First-principles data

Q: What does r2SCAN+rVV10 give for an S atom (bonded to 2 Si and Ti of the surface) of reacted SOCl2 (split into S (on Si and Ti), O (on Si and Ti) and 2 × Cl (on Ti)) on TiSi2(001) (Strukturbericht C54, clean surface) (at a coverage of 0.64/nm²) (remark: the thin slab distorts; the surface is metastable, as it has a lower form; other products may be lower)?
A: The minimum S–Si bond distance to the substrate is 2.22 Å, the d_max(S–Si) to the surface is 2.25 Å, the S–Ti bond length to the surface is 2.52 Å and the vertical distance above the highest heavy atom of the adsorbate-free surface is 1.4 Å.